Simulation summary

[DFT (PBEsol)] tetragonal RuTaHf2 (P4/mmm): direction-averaged ρλ = 8.213 10⁻¹⁶ Ω m², ρλ figure of merit for basal-plane transport = 6.558 10⁻¹⁶ Ω m², product of resistivity and electron mean free path along the c direction = 16.58 10⁻¹⁶ Ω m², VRH Poisson's ratio = 0.300, polycrystalline longitudinal sound velocity = 4.367 km/s, polycrystalline transverse sound velocity = 2.335 km/s
[DFT (PBEsol)] tetragonal GaMo2Ta (P4/mmm): direction-averaged ρλ = 11.14 10⁻¹⁶ Ω m², ρλ figure of merit for basal-plane transport = 17.68 10⁻¹⁶ Ω m², product of resistivity and electron mean free path along the c direction = 6.402 10⁻¹⁶ Ω m², VRH Poisson's ratio = 0.317, polycrystalline longitudinal sound velocity = 5.432 km/s, polycrystalline transverse sound velocity = 2.810 km/s